CdSSe (Se fraction 0.75) (P6_3mc, no. 186), random solid solution
functional: hybrid DFT (HSE06)
calculated band-gap energy (incl. SOC): 1.61 eV
calculated band-gap bowing: 0.19 eV
bowing parameter b (with SOC): 0.24 eV

InSb3S6 (P21/m), (10-1) surface, ending in S over Sb (out of SbS) and S, from the bulk band edges
functional: hybrid DFT (HSE06)
ionization energy: 5.91 eV

Sr3Sc2O6 (I4/mmm, no. 139), Mg at the Sc position (Mg_{Sc})
functional: r2SCAN with HSE06 band edges
zero-phonon energy for electron capture at a centre of charge 0: 3.34 eV
relaxation energy for electron capture in charge state 0: 1.02 eV
mean phonon energy of the q → q − 1 electron-capture transition with q = 0: 57 meV
lower bound on the electron–phonon coupling strength (Huang–Rhys S) for electron capture at defect charge 0: 17.9
classical CC-diagram barrier to nonradiative electron trapping by a defect of charge 0: 1.33 eV
luminescence band maximum for radiative capture of an electron by the defect with charge 0: 2.33 eV

TiS2 (R-3m), S vacancy
functional: DD-RSH-CAM
remark: further charges may be stable
trap level Et − Ev (+2/+1): 0.72 eV
trap depth Ec − Et (+2/+1): 0.02 eV
trap level Et − Ev (+1/0): 0.74 eV
trap depth Ec − Et (+1/0): 0.00 eV

ordered Mg0.75Zn0.25O (Pmmm, no. 47), vacancy on the O sublattice (V_{O}), Wyckoff 2s, x = 0.5, y = 0, z = 0.24, most favourable chemical potentials for this defect
functional: r2SCAN with HSE06 band edges
remark: further charges may be stable
formation energy at the VBM for charge state +2: -2.41 eV
formation energy at the VBM for charge state +1: -0.06 eV
formation energy at the VBM for charge state 0: 2.74 eV

Ba2Si5N8 (Pmn2_1, no. 31), Ni at the Si position (Ni_{Si}), 4b site (0.25, 0.66, 0.19)
functional: r2SCAN with HSE06 band edges
remark: further charges may be stable
E_ZPL (hole capture, initial charge -2): 2.39 eV
Franck-Condon shift dFC for capture of a hole by a center of charge -2: 0.66 eV
mean energy of the phonons coupled to hole capture by a centre of charge -2: 82 meV
lower bound on the Huang–Rhys factor S for hole capture in charge state -2: 8.1
classical barrier ΔEb for non-radiative hole capture in the -2 charge state: 1.11 eV
peak photon energy emitted if hole capture by the -2 charge state is radiative: 1.72 eV

RhF3 (rhodium trifluoride) (R-3c, no. 167), (10-11) slab, terminated by half a plane of Rh, with F beneath
functional: DFT (r2SCAN)
displacement of surface rhodium atoms away from the middle of the slab: -0.35 Å

(10-1) Ruddlesden–Popper La4Co3O10 surface (P2_1/c, no. 14), terminated by O (out of LaO2), with La0.5O0.5 (out of LaO2), La0.5O1.5 (out of LaO2), Co, LaO (out of LaO2), O, Co, O, LaO2, Co, LaO2, LaO2, Co, LaO2 and O beneath
functional: DFT (r2SCAN)
average surface stress (fxx + fyy)/2 (positive in tension): 1.1 N/m

BaLaZn2Ge2 (P-3m1), (10-10) surface, ending in ZnGe over BaLa
functional: DFT (r2SCAN)
displacement of surface zinc atoms away from the middle of the slab: 0.22 Å
displacement of surface germanium atoms away from the middle of the slab: -0.15 Å

SrB2S4 (P2_1/c, no. 14), Li at the Sr position (Li_{Sr})
functional: r2SCAN with HSE06 band edges
remark: further charges may be stable
zero-phonon energy for electron capture at a centre of charge 0: 3.30 eV
relaxation energy for electron capture in charge state 0: 0.49 eV
mean phonon energy of the q → q − 1 electron-capture transition with q = 0: 48 meV
lower bound on the electron–phonon coupling strength (Huang–Rhys S) for electron capture at defect charge 0: 10.3
classical CC-diagram barrier to nonradiative electron trapping by a defect of charge 0: 4.02 eV
luminescence band maximum for radiative capture of an electron by the defect with charge 0: 2.81 eV

wurtzite gallium(III) nitride (P6_3mc, no. 186), Ca at the Ga position neighboring Si at the Ga position (Ca_{Ga}–Si_{Ga})
functional: DFT (r2SCAN)
trap level Et − Ev (+1/0): -0.13 eV

AcCl3 (actinium trichloride) (P6_3/m, no. 176), Dy at the Ac position (Dy_{Ac}), optimal growth conditions for forming the defect
functional: r2SCAN+rVV10 with HSE06 band edges
formation energy at the VBM for charge state +4: -0.09 eV
formation energy at the VBM for charge state +3: -0.08 eV
formation energy at the VBM for charge state +2: -0.20 eV
formation energy at the VBM for charge state +1: -0.63 eV
formation energy at the VBM for charge state 0: 0.42 eV
formation energy at the VBM for charge state -1: 6.65 eV

(111) C9H7NaO7 surface (P-1, no. 2), H-terminated, with H (out of HO), NaC2, O (out of HO) and O beneath
functional: r2SCAN+rVV10
γ_surf: 0.24 J/m2

ordered InAs0.75P0.25 (Pmm2, no. 25), vacancy on the P sublattice (V_{P}), optimal growth conditions for forming the defect
functional: r2SCAN+rVV10 with HSE06 band edges
formation energy (EF = Eg/2): 2.05 eV

Pr5Tl3 (I4/mcm), (101) surface, ending in Pr over Tl
functional: DFT (r2SCAN)
work function Φ: 3.19 eV

PdTe2 (P-3m1), dilute Si solute
functional: r2SCAN+rVV10
remark: it replaces Pd; with a chemical potential of -1.05 eV for the replaced atom
solution energy relative to the elemental solute: 0.01 eV

(103) SrSn4Te5 surface (Immm, no. 71), terminated by half a plane of SrTe, with SnTe beneath, from the bulk band edges
functional: hybrid DFT (HSE06)
conduction band minimum below the vacuum level: 3.39 eV

(101) GdNiSb2 surface (P4/nmm, no. 129), Sb-terminated, with NiSb beneath
functional: DFT (r2SCAN)
average surface stress (fxx + fyy)/2 (positive in tension): 1.5 N/m

anatase titania, Br diffusing interstitially, charge state +1
functional: hybrid DFT (HSE06)
3D migration barrier: 0.94 eV

BiCuO3 (Pnma), (001) surface, ending in Bi (out of Bi2Cu2) over 2 O, O, BiCu2 (out of Bi2Cu2) and O, from the bulk band edges
functional: hybrid DFT (HSE06)
ionization energy: 4.21 eV

ScVO4 (scandium vanadate) (Cmcm, no. 63), O self-interstitial (O_{i}), optimal growth conditions for forming the defect
functional: r2SCAN with HSE06 band edges
formation energy (EF = Eg/2): 2.77 eV

chalcostibite copper antimony disulfide, F at the S position (F_{S}), crystallographic site 4c, frac. coords. [0.38, 0.25, 0.6]
functional: r2SCAN+rVV10 with HSE06 band edges
remark: further charges may be stable
E_ZPL (hole capture, initial charge -1): 1.08 eV
Franck-Condon shift dFC for capture of a hole by a center of charge -1: 0.30 eV
mean energy of the phonons coupled to hole capture by a centre of charge -1: 13 meV
lower bound on the Huang–Rhys factor S for hole capture in charge state -1: 21.9
classical barrier ΔEb for non-radiative hole capture in the -1 charge state: 0.52 eV
peak photon energy emitted if hole capture by the -1 charge state is radiative: 0.79 eV

(0001) TaCr2 surface (P6_3/mmc, no. 194), terminated by 3 Cr, with Ta beneath
functional: DFT (r2SCAN)
work function Φ: 5.01 eV

(010) Mo5Al22 surface (Fdd2, no. 43), Al-terminated, with Al and Mo beneath
functional: DFT (r2SCAN)
work function Φ: 4.23 eV

TmAl2 (Fd-3m), (110) surface, ending in half a plane of Al over TmAl
functional: DFT (r2SCAN)
displacement of surface aluminum atoms away from the middle of the slab: -0.17 Å

Zn4Se3S (R3m)
functional: DFT (r2SCAN)
shortest Zn–S distance: 2.33 Å
shortest Zn–Se distance: 2.44 Å

Mg2CdZnO4 (I-42m, no. 121), Al at the Zn position (Al_{Zn}), optimal growth conditions for forming the defect
functional: r2SCAN with HSE06 band edges
remark: further charges may be stable
formation energy (EF = Eg/2): -0.95 eV

(110) UV2Al20 surface (Fd-3m, no. 227), terminated by half a plane of VAl, with 2 Al beneath
functional: DFT (r2SCAN)
γ_surf: 1.38 J/m2

K2Mn2C12O12·2H2O (P2_1/c, no. 14), neutral vacancy on the H sublattice (V_{H}), Wyckoff position 4e at (0.42, 0.25, 0.52), H-rich limit
functional: r2SCAN+rVV10
unrelaxed formation energy E_f: 2.46 eV
ΔM_tot: 1 μB

LiHSO4 (P21/c), (010) surface, ending in Li (out of LiO) over O (out of LiO) and O
functional: r2SCAN+rVV10
displacement of surface lithium atoms away from the middle of the slab: -0.99 Å

cubic boron arsenide (F-43m, no. 216), vacancy on the B sublattice (V_{B})
functional: DFT (r2SCAN)
remark: at or just beyond a band edge in HSE06
trap level Et − Ev (+1/0): -0.10 eV

monoclinic rubidium tantalate (C2/m, no. 12), vanadium at the Ta position, 4i site at (0.26, 0, 0.7)
functional: r2SCAN with HSE06 band edges
remark: further charges may be stable
trap level Et − Ev (-1/-2): 4.64 eV
trap depth Ec − Et (-1/-2): 0.49 eV